{"formula": "(11-20)-oriented CaPtAl2 surface", "sg": "R3m, rhombohedral", "case": "8.6 Å film", "xc": "r2SCAN+SOC", "E_vac − EF [eV]": 3.88}